compound  symmetry  case  functional  computed widest gap near the Fermi level [eV]  computed gap between filled and empty levels [eV]  net spin moment of the cell [μB]  largest spin moment on one atom [μB]
MgCd2SSe2  Imm2  As substituting for Se, 1 in 10  PBE0-1/3  2.195  2.195  1  0.407